Simulation summary

ferroelectric orthorhombic zirconia, Cu_Zr center, at the defect's most favorable μ limit by r²SCAN with HSE06 band edges (remark: further charges may be stable) => formation energy (charge +3, Fermi level at VBM) 0.35 eV
cotunnite hafnium oxide, Zr_Hf center, at the defect's most favorable μ limit by r²SCAN with HSE06 band edges (remark: further charges may be stable) => formation energy (charge 0, Fermi level at VBM) 0.39 eV
monoclinic Sr3CaHf4O12 in Pm, #6, N_O center, 2c site (0.71, 0.29, 0.69), most favorable growth conditions for this defect by r²SCAN with HSE06 band edges => formation energy (charge +1, Fermi level at VBM) 0.64 eV
trigonal barium metatantalate in P-31m, #162, W_Ta center, at the defect's most favorable μ limit by r²SCAN with HSE06 band edges => formation energy (charge +1, Fermi level at VBM) -3.01 eV, formation energy (charge 0, Fermi level at VBM) 0.97 eV, formation energy (charge -1, Fermi level at VBM) 5.42 eV, formation energy (charge -2, Fermi level at VBM) 10.68 eV, formation energy (charge -3, Fermi level at VBM) 16.58 eV
Sr2TaN3 in Cmc21, S on N's site, site 8b at 0.14 0.2 0.53, in the growth that favours it most by r²SCAN with HSE06 band edges (remark: further charges may be stable) => formation energy (charge +1, Fermi level at VBM) -0.26 eV
orthorhombic niobium oxytrifluoride in Cmcm, #63, Ti_Nb center, at the defect's most favorable μ limit by r²SCAN+rVV10 with HSE06 band edges (remark: further charges may be stable) => formation energy (charge 0, Fermi level at VBM) 2.10 eV, formation energy (charge -1, Fermi level at VBM) 3.61 eV
α-bismuth tetratitanate, Sn_Bi center, at the defect's most favorable μ limit by r²SCAN with HSE06 band edges => formation energy (charge +1, Fermi level at VBM) -0.50 eV
Sc2Mo3O12 in Pbcn, interstitial Sc, in the growth that favours it most by r²SCAN with HSE06 band edges (remark: further charges may be stable) => formation energy (charge +1, Fermi level at VBM) 0.04 eV